Computed values

## Y4MgCu(110) slab (F-43m)
DFT-r2SCAN results
γ_surf: 1.1 J m-2

## sulvanite-type Cu3TaS4 (P-43m)
r2SCAN's bands fitted to HSE06's (with spin-orbit coupling) results
HSE06+SOC band gap of the bands used: 2.89 eV

## Ag3Cd (I4/mmm)
DFT-PBEsol results
smallest principal value of the phonon-limited resistivity tensor at 300 K with spin-orbit coupling (SOC): 2.74 μΩ·cm
electrical resistivity anisotropy ratio (max/min) including spin-orbit coupling: 1.01
Ziman electron-phonon resistivity at 77 K with SOC: 0.56 μΩ·cm
relative temperature coefficient of the electron-phonon resistivity, d(ln ρ)/dT, at 300 K with spin-orbit coupling (SOC): 0.345 % per K
Drude electron collision time at 300 K with spin-orbit effects included: 21.1 fs
Drude plasma frequency ωp from PBEsol with SOC: 9.17 eV

## KNiSbO4(100) slab (C2), alternative termination
r2SCAN+U results
γ_surf: 0.5 J m-2

## In4AsP3 (I-42m)
an optimally tuned hybrid (PBE-based, with a spin-orbit correction) results
offset of the lowest direct gap above the band gap, calculated with the optimally tuned hybrid: 0.00 eV

## Li2B3O4F3 (P2_12_12_1)
r2SCAN+rVV10 results
D_calc: 2.20 g/cc
decomposition energy (negative if stable): 6 meV/atom
atomization energy per atom: 5.87 eV per atom

## Ca2VN3 (C2/c)
DFT-r2SCAN results
κ_lat along the a axis at 300 K from the phonon Boltzmann equation in r2SCAN: 3.49 W/mK
lattice thermal conductivity along the b axis at 300 K (BTE, r2SCAN): 3.24 W/mK
lattice contribution to the c-axis thermal conductivity at 300 K from Boltzmann transport theory at the r2SCAN level: 3.29 W/mK
r2SCAN BTE mean free path Λ50 at 50% thermal conductivity accumulation at 300 K: 13.7 nm
r2SCAN-BTE orientationally averaged lattice thermal conductivity at 300 K in the isotopically pure limit: 3.35 W/mK
r2SCAN BTE 4ph share of heat-carrying phonon scattering at T = 300 K: 7.9 %

## FeCo7 (Fm-3m)
DFT-r2SCAN results
net magnetic moment μ: 1.9 μB/atom